Compound  System  Functional  Remark  Core-level Zn 2p binding-energy shift (relative to its element's mean in the defect-free film) [eV]
amorphous InGaZnO4 (cooled at 3 K/ps)  Zn atom (neighbours O at 1.97, 2.00, 2.03 and 2.06 Å; nearest metal Zn at 2.78 Å), defect-free, quenched sample 4  HSE06 ΔSCF on r²SCAN geometries  not checked against measurements; a learned potential made the glass  0.30